{"formula": "thermal ALD process for NbSi2 with Nb(CH3O)5 as the first precursor and Si3H8 as the second reactant on Si-terminated NbSi2(10-12)", "case": "doses: 10 Pa for 2 s then 100 Pa for 10 s, with 5 s purges", "xc": "a mean-field microkinetic model on r2SCAN+rVV10//rev-vdW-DF2 (worse than guessing on published processes)", "remark": "this model missed its lab check; growth from the precursor alone may be false; the model has no sink for the precursor's carbon, so any that stays limits growth; saturation is unsure, as dense layers rebuild the surface; no growth of NbSi2, with solid SiO2 favoured; that may be false, as this functional puts deposition too far uphill", "net Nb growth per cycle at 400 °C [atoms/nm²]": 0.00, "net Si growth per cycle at 400 °C [atoms/nm²]": 0.0069}